Computed values

HSE06 gives Ba$_2$Sc$_2$O$_5$ (Ima2, orthorhombic) a net magnetization of 0.0 μB per atom. r²SCAN predicts that In (Fm-3m) has a net magnetization of 0.0 μB per atom. HSE06+D3 gives CuGaSnS4 (I-4) a net magnetization of 0.0 μB per atom. r²SCAN+rVV10 predicts that CoPtO2 (R-3m) has a net magnetization of 0.0 μB per atom. r²SCAN predicts that hexagonal close-packed zirconium has a net magnetization of 0.0 μB per atom. r²SCAN gives BaAuTl3 (I4mm) a net magnetization of 0.0 μB per atom. r²SCAN gives Mn$_{24}$Al$_5$ (I-43m, cubic) a net magnetization of 0.0 μB per atom. r²SCAN+rVV10 gives IrIn16Ga15Sb32 (Imm2) a net magnetization of 0.0 μB per atom. r²SCAN predicts that Na2ZrN2 (P-3m1) has a net magnetization of 0.0 μB per atom. r²SCAN predicts that BiWSbO$_6$ (C2, monoclinic) has a net magnetization of 0.0 μB per atom. r²SCAN predicts that MnHf$_{14}$ZrO$_{32}$ (P1, triclinic) (remark: the magnetic order is undecided) has a net magnetization of 0.1 μB per atom. r²SCAN predicts that Sc$_{35}$NbSb$_{18}$P$_{18}$ (P3m1, trigonal) has a net magnetization of 0.0 μB per atom. r²SCAN gives NaSrBr$_3$ (Cmcm, orthorhombic) a net magnetization of 0.0 μB per atom. r²SCAN predicts that Hf4Ir2In5 (Pbam) has a net magnetization of 0.0 μB per atom. r²SCAN+D4 gives Al$_8$C$_{32}$AsN$_{15}$H$_{32}$Br$_{24}$ (P1, triclinic) a net magnetization of 0.0 μB per atom. r²SCAN+rVV10 gives Sn$_2$Te$_2$Se (R-3m, rhombohedral) a net magnetization of 0.0 μB per atom.